Fe3Ag3Sb2 (space group P4mm) by MACE-MPA-0 (machine-learned potential) -> arithmetic mean of the Voigt and Reuss shear moduli 21.79 GPa, Hill Young's modulus E$_H$ 59.85 GPa, elastic constant C$_{11}$ 124.0 GPa, elastic constant C$_{12}$ 65.38 GPa, elastic constant C$_{13}$ 60.58 GPa, elastic constant C$_{33}$ 95.30 GPa
barium iron zirconium oxide BaFe$_2$ZrO$_6$ (space group R3) by SevenNet-0 (machine-learned potential) -> arithmetic mean of the Voigt and Reuss shear moduli 51.93 GPa, Hill Young's modulus E$_H$ 136.2 GPa, elastic constant C$_{11}$ 225.4 GPa, elastic constant C$_{12}$ 98.38 GPa, elastic constant C$_{13}$ 67.07 GPa, elastic constant C$_{33}$ 180.2 GPa
Si4Ge3C (space group P-43m) by GFN1-xTB (tight binding) -> arithmetic mean of the Voigt and Reuss shear moduli 46.67 GPa, Hill Young's modulus E$_H$ 121.1 GPa, elastic constant C$_{11}$ 144.1 GPa, elastic constant C$_{12}$ 77.21 GPa, elastic constant C$_{44}$ 58.33 GPa
NaOH (space group Pbcm) by PBEsol+D3 -> arithmetic mean of the Voigt and Reuss shear moduli 24.73 GPa, Hill Young's modulus E$_H$ 62.53 GPa, Poisson's ratio from the Hill-averaged bulk and shear moduli 0.264, longitudinal sound velocity v$_l$ (polycrystalline) 5.612 km s⁻¹, speed of sound (shear waves, polycrystal) 3.176 km s⁻¹